Simulation summary

| crystal | symmetry | system | method | result |
|---|---|---|---|---|
| Bi1 Te1 | P-3m1 | Sr atom occupying a Bi lattice site (site 3 of 3), substitution level 1/18 | r2SCAN+D3(BJ) | lattice constant a 4.413 Å; lattice constant c 24.83 Å; mean distance from the doped site to its 3 nearest neighbours 3.338 Å; change in volume per atom 0.642 % |
| Y6N5F | C2/m | (010) surface, 10.3 Å film | r²SCAN | density of states within about 0.2 eV of the Fermi level 0.200 states/eV per atom |